First-principles data

A surface Ta atom (bonded to H and 3 N; level with the adsorbate-free surface's top heavy atom) beside reacted MeOH (split into CH3O (on Ta) and H (on Ta)) on bare θ-TaN(0001), ending in Ta (coverage 1.12 per nm²) was studied in r²SCAN+rVV10 (remark: the surface is metastable, as it has a lower form; other products may be lower), where its length of the Ta–H bond equals 1.84 Å, its distance from Ta to its nearest bonded N neighbour equals 2.21 Å and its largest bond length d(Ta–N) equals 2.24 Å.